Q: What does r2SCAN + a Boltzmann size-effect model give for Heusler GaNi2Sc (single-crystalline, (111) top surface, in-plane current with I ⟂ [10-1], specularity parameter p = 0 at all surfaces) (remark: not checked against measurements; its bulk resistivity comes from a calculation that missed its lab check)?
A: The 295 K resistivity of a 5 nm-thick film is 34.2 micro-ohm cm, the 295 K resistivity of a 10 nm-thick film is 27.5 micro-ohm cm and the 295 K resistivity of a 20 nm-thick film is 24.3 micro-ohm cm.

Q: What does r2SCAN+rVV10 give for polar orthorhombic (Pca21) Hf0.5Zr0.5O2 with Ti on 12.5% of the cation sites ((001) film at +2% biaxial strain, one quasi-random Hf14Zr14Ti4O64 cell)?
A: The effective CN of Ti is 5.5, the average length of bonds to Ti is 1.985 Å, the effective CN of Hf is 6.4, the average length of bonds to Hf is 2.128 Å, the effective CN of Zr is 6.4 and the average length of bonds to Zr is 2.143 Å.

Q: What does HSE give for O replacing B next to a vacant N site in a free-standing h-BN monolayer (remark: the conduction band edge is a weakly bound state; an unsure charge correction; such values missed their lab check)?
A: The (-1/-2) thermodynamic transition level below the conduction band edge is -0.96 eV.

Q: What does LAK on r2SCAN geometries give for an O atom (bonded to 2 In and 2 Ga at 1.89 to 2.45 Å) in amorphous mixed oxide of indium, gallium and zinc in the atomic proportions 2:1:1 (pristine structure from quench run 3) (remark: such values missed their lab check; a learned potential made the glass)?
A: The nuclear quadrupole coupling constant C_Q of ¹⁷O is 3.00 MHz.

Q: What does r2SCAN + T-matrix and Boltzmann transport give for As on Mg's site in MgO (Fm-3m) (charge +1, no free-carrier scattering, 1e20 defects/cm³) (remark: this method missed its lab check on dopants that give free carriers)?
A: The κ_lat at 300 K with the defects modeled as pure mass disorder is 45.2 W/(m·K).

Task: estimate the r2SCAN+rVV10 with PBEsol's Born charges and ε∞ result for a rutile cell of 8 TiO2 formula units with substitution of 2 Al for Ti and 2 F for O (lowest-energy configuration found, relaxed at zero stress, space group Cm, ideal rutile axes a ≤ b, single domain, clamped, 0 K) (remark: this method missed its lab check; undoped rutile TiO2 comes out much too soft).
Answer: lowest principal static dielectric constant 34.5, middle principal value of the diagonalised static permittivity tensor 48.6 and highest principal value of the static permittivity tensor 65.6

Q: What does PBEsol ΔSCF on r2SCAN+rVV10 geometries give for a surface Al atom (bonded to 6 Ni and 2 Al, and to F of the adsorbate; 0.3 Å above the adsorbate-free surface's top heavy atom) beside reacted hexafluorobutadiene (split into 2 × F (on Al) and C4F4 (on Al and Ni)) on clean NiAl(110) (θ = 1.08 nm⁻²) (remark: its lab check passed, but had no case like this; other products may be lower)?
A: The Al 2p3/2 core-level shift with respect to the substrate line is 0.16 eV.

Task: estimate the r²SCAN result for a Zn atom (bonded to 4 O; 3.75 Å from the defect) at an O vacancy (charge +2; the missing O was bonded to 1 In and 2 Zn; nearest metals In at 2.3 Å, Zn at 2.6 Å, Zn at 2.9 Å, Zn at 2.9 Å and Zn at 3.1 Å) in amorphous mixed oxide of indium, gallium and zinc in the atomic proportions 1:3:6 (remark: not checked against measurements; a learned potential made the glass; without the cell's charged background, about 0.2 eV higher per unit of positive charge; with the core hole its sign may differ).
Answer: initial-state zinc 1s core-electron binding energy minus its mean value in the film without defects -0.03 eV and defect-induced initial-state shift in the Zn 1s binding energy of the same atom 0.10 eV

Task: estimate the ωB97X-D3(BJ) result for gaseous Ta(NtBu)Br3 (name: tribromo(tert-butylimido)tantalum).
Answer: zero-point energy correction 3.541 eV

Q: What does PBEsol on HSE06 geometries give for interstitial N in 4H-SiC (P63mc) (4H polytype, charge 0, spin 1/2, about Cs symmetry, nucleus: Si with 4 C at 1.79 to 1.88 Å, 1.79 Å from the atom with the most spin, mean of 2 alike) (remark: the isotropic part lacks core polarization)?
A: The ²⁹Si Fermi contact term is 26.0 MHz and the anisotropic HF interaction constant b for ²⁹Si (defined by A∥ = a + 2b) is 0.58 MHz.

Task: estimate the r2SCAN+rVV10 result for the reaction O-H* + Hf(MeCp)2Me2 → O-Hf(MeCp)2Me* + CH4 (Hf(MeCp)2Me2 = dimethylbis(methylcyclopentadienyl)hafnium) on a-SiO2 (4.1 OH/nm²) (supercell area of 1.45 nm²) (remark: this method missed its lab check on barriers; one patch of a glass that a learned potential made; the slab has a lower form).
Answer: barrier height measured from the adsorbed state 0.53 eV and ΔE‡ relative to the separated reactants -0.52 eV

Task: estimate the HSE result for a potassium-on-zinc substitution in zinc oxide ZnO (lowest formation energy configuration for each q) (remark: not checked against measurements).
Answer: ΔE^f (q = 0, hydrostatic, ΔV/V0 = -1.5%) 198 meV, ΔE^f (q = 0, hydrostatic, ΔV/V0 = +1.5%) -197 meV, formation energy at -2% (001) biaxial strain relative to the unstrained crystal, q = 0 277 meV, formation energy at +2% (001) biaxial strain relative to the unstrained crystal, q = 0 -324 meV, strain-induced shift in formation energy for the lowest-energy defect orientation, uniaxial stress along [100], -1% strain, q = 0 33 meV and strain-induced shift in formation energy for the lowest-energy defect orientation, uniaxial stress along [100], +1% strain, q = 0 -50 meV

Q: What does transition-state theory on optB88-vdW//r2SCAN+rVV10 give for the reaction Ru(dmbd)(CO)3 → Ru(dmbd)(CO)2* + CO* (Ru(dmbd)(CO)3 = tricarbonyl(2,3-dimethylbutadiene)ruthenium) at a full inhibitor layer of acetic acid (bound by AcOH → C2H3O2* + ½ H2; 5.6 per nm²), less one molecule per cell, on clean TiN(100) (in-plane cell area 1.78 nm², pressure of the gas 10 Pa) (remark: not checked against measurements; its electronic state is in doubt; no saddle was found; the product can fall back, so it assumes a further step that takes 1 s; the products lie above the transition state; with estimated vibrations)?
A: The base-10 logarithm of the per-site net rate in s⁻¹ at 150 °C, assuming no competing reactions is -15.0, the base-10 logarithm of the per-site net rate in s⁻¹ at 250 °C, assuming no competing reactions is -15.1 and the base-10 logarithm of the per-site net rate in s⁻¹ at 350 °C, assuming no competing reactions is -15.3.

Q: What does HSE06-D3//r2SCAN+rVV10 give for SiH2Cl2 on clean Si0.5Ge0.5(100)-p(2×2) with buckled dimers (intact molecule, surface coverage 0.82 nm^-2) (remark: the same calculation in r2SCAN+rVV10 missed its lab check; one random arrangement of the alloy; at best metastable, as a reacted form is lower in r2SCAN+rVV10)?
A: The Ead (negative values indicate attraction to the surface) is -0.62 eV.

Task: estimate the r²SCAN result for an In atom (bonded to 5 O; 3.32 Å from the defect) at an O vacancy (charge +2; the missing O was bonded to 1 In and 3 Zn; nearest metals Zn at 2.0 Å, Zn at 2.0 Å, Zn at 2.3 Å, In at 2.4 Å and In at 3.3 Å) in amorphous mixed oxide of indium, gallium and zinc in the atomic proportions 1:1:2 (remark: not checked against measurements; a learned potential made the glass; includes a lasting rearrangement of the glass; without the cell's charged background, about 0.2 eV higher per unit of positive charge; with the core hole its sign may differ).
Answer: initial-state indium 1s core-electron binding energy minus its mean value in the film without defects 0.14 eV and defect-induced initial-state shift in the In 1s binding energy of the same atom 0.37 eV

Task: estimate the optB88-vdW//r2SCAN+rVV10 result for the reaction [C5HF6O2]* + Mo(CO)6 → [C5HF6O2]Mo(CO)5* + CO at a full inhibitor layer of hexafluoroacetylacetone (enol) (bound by Hhfac → C5HO2F6* + ½ H2; 2.0 per nm²) on clean tungsten (110) surface (supercell area of 1.48 nm²) (remark: not checked against measurements; other bonds change too).
Answer: ΔE, separated reactants → separated products -0.23 eV

Task: estimate the r2SCAN-D4//ωB97X-D3(BJ) result for the gas-phase ion-pair formation e⁻ + V(O)H3 → VH3⁺ (rearranged) + O⁻ + e⁻ (remark: not checked against measurements).
Answer: 0 K thermochemical limit for the reaction 12.18 eV

Task: estimate the HSE06 at r2SCAN's lattice result for a carbon-on-silicon substitution complexed with a vacant nitrogen site in β-N4Si3 (charge state 0, Cs symmetry).
Answer: interatomic distance d_C–N from the defect C, averaged over 3 adjacent N atoms 1.459 Å

Q: What does B2GP-PLYP-D3(BJ)//ωB97X-D3(BJ) give for the gas-phase ion-pair formation e⁻ + TiCl3(SMe) → TiCl2(SMe)⁺ (rearranged) + Cl⁻ + e⁻ (remark: not checked against measurements)?
A: The 0 K thermochemical limit for the reaction is 8.61 eV.

Task: estimate the LDA result for HfO2 in the polar orthorhombic Pca2_1 phase ((111) film with εxx = εyy = -2% in the film plane, monodomain, index 1 for the long axis, index 3 for the polarization direction relative to fluorite) (remark: not checked against measurements).
Answer: effective thin-film piezoelectric coefficient d33,f (substrate-clamped, along the surface normal) -2.19 pm/V

Task: estimate the r2SCAN+rVV10 result for the reaction nPrCOOH → C4H7O2* + H* (nPrCOOH = butanoic acid) on a-Al2O3 (7.2 OH/nm²) (supercell area of 1.11 nm²) (remark: one patch of a glass that a learned potential made; other bonds change too; the slab has a lower form).
Answer: d_H-O (new bond, product state) 1.04 Å

Q: What does RPBE//rev-vdW-DF2 give for the reaction Mo(N(CH3)2)2* → Mo(N(CH3)2)* + N(CH3)2* on Si-terminated tetragonal MoSi2(112) (remark: this method puts whole depositions too far uphill)?
A: The ΔE of reaction with adsorbates at infinite separation is 0.02 eV.

Q: What does RPBE//r2SCAN+rVV10 give for the reaction Cl* + H* → HCl(g) (recombinative desorption) at the two atoms of one dimer (Ge-Cl and Ge-H) on otherwise clean Ge(001)-2×1, strained by −1.5% in its plane (2.48 nm² cell) (remark: r2SCAN+rVV10 missed its lab check on barriers)?
A: The E_act is 1.42 eV, the reverse activation barrier measured from the adsorbed final state is 0.12 eV and the effective energy barrier including the desorption step (largest climb from any state to any later state) is 1.42 eV.

Task: estimate the HSE06 on r2SCAN+rVV10 geometries result for the Ba2TiO4 member of the Ruddlesden-Popper homologous series ((001) epilayer with -2% biaxial strain, sp. gr. I4/mmm) (remark: not checked against measurements).
Answer: calculated band gap Eg 3.4 eV

Task: estimate the r2SCAN+rVV10 result for the ligand transfer F* + SiCl4 → Cl* + SiFCl3, which hands Cl to a top La atom (originally bonded to 9 F; already with 2 Cl in place of as many F) on (0001) facet of LaF3 (cell area 1.33 nm²) (remark: other bonds change too).
Answer: r(Cl–La) for the newly formed bond, product 2.91 Å

Task: estimate the r2SCAN+rVV10 result for O-doped wurtzite AlN with O on 12.5% of anion sites and charge-compensating vacancies on 4.17% of cation sites (σ = 0, Al46N42O6 supercell) (remark: not checked against measurements).
Answer: a-axis length 3.103 Å and c-axis lattice parameter 4.953 Å

Task: estimate the r2SCAN on r2SCAN+rVV10 geometries result for the reaction Si-CH3 + HF → Si-F + CH4 of one molecule with one Si-CH3 bond in Si36N22C28H54 model of a-SiCN:H at 39 at% H (for one 1.87 Å Si–C bond selected for low transition-state energy, attacked Si coordinated by 2 N and 2 C, leaving C by 3 H and 1 Si, at 110°, 111° and 113° to the breaking bond) (remark: barely checked against measurements; the glass is a bond-switching model; other bonds change too; probably about 0.2 eV too low, to judge by coupled cluster on molecules).
Answer: ETS (vs. free gas + empty glass) 1.16 eV and transition-state energy above the molecule's lowest state beside the bond 1.78 eV

Task: estimate the r2SCAN+rVV10//rev-vdW-DF2 result for the step c-[CH2CH2CH2CHCHCH](ad) → chd(ad) + H(ad) on the (110) facet of Mo (chd: 1,3-cyclohexadiene) (remark: the same calculation in rev-vdW-DF2 missed its lab check).
Answer: Ea from the adsorbed reactant 0.33 eV

Task: estimate the HISS result for Os on Zr's site in monoclinic ZrO2 (P21/c) (net spin 0 μB at charge -2 and 1 μB at charge -3, in a metastable form at charge -2) (remark: a lower electronic state was found; one charge is never the lowest (negative U); one vibration describes it poorly; such barriers missed their lab check, and real ones can be far lower).
Answer: classical electron-capture energy barrier from the crossing of the configuration-coordinate curves, initial charge -2 1.67 eV

Q: What does HSE06 on r2SCAN geometries give for a Zn atom (bonded to 4 O; 2.80 Å from the defect) at an O vacancy holding two H (charge 0; as two H on metals; the missing O was bonded to 1 Ga and 3 Zn; nearest metals Zn at 1.6 Å, Ga at 1.9 Å, Zn at 1.9 Å, Zn at 3.0 Å and Zn at 3.2 Å) in a-Ga-Zn-O (cation ratio Ga:Zn = 1:2) (remark: such values missed their lab check; a learned potential made the glass)?
A: The ⁶⁷Zn quadrupole coupling constant (C_Q) is -26.7 MHz.

Q: What does ωB97M-V//PBE0-D3(BJ) give for gaseous Mo(NMe2)4?
A: The spin multiplicity 2S+1 of the electronic ground state is 1.

Q: What does r2SCAN-D4//ωB97X-D3(BJ) give for gaseous NbH2 (name: niobium dihydride) (remark: the doublet is spin-contaminated, so the true gap may differ much)?
A: The electronic energy difference E(doublet) − E(quartet) is 0.49 eV.